PtSn2NbTe4Se4 in #10
functional: rev-vdW-DF2
remark: doubtful: the cell and its end members may not have kept one structure
enthalpy of mixing ΔH_mix from the P2/m end members NbSn2PtTe8 and NbSn2PtSe8: 2.462 meV/atom

Mn5MgO8 in #119
functional: LDA
remark: not the ground state; doubtful: the moment doesn't fit the electron count, so bands are partly filled on this k-mesh
largest atomic spin magnetic moment: 4.402 μB

Ni7CoSi2Ge2 in #6, Ga dopant on a Si site (Ga_Si) (next to 10 Ni), site fraction 1/4
functional: WC
electronic density of states near the Fermi level (within about 0.4 eV): 0.486 states/eV per atom

Au3Sc in #59
functional: PET-OMat-S (machine-learned potential)
Voigt–Reuss–Hill shear modulus: 38.02 GPa
E_Hill: 103.1 GPa
Hill-averaged Poisson ratio: 0.355
polycrystalline P-wave velocity: 3.431 km s⁻¹
S-wave velocity of the polycrystalline material: 1.625 km s⁻¹
θ_D from elastic constants: 206.5 K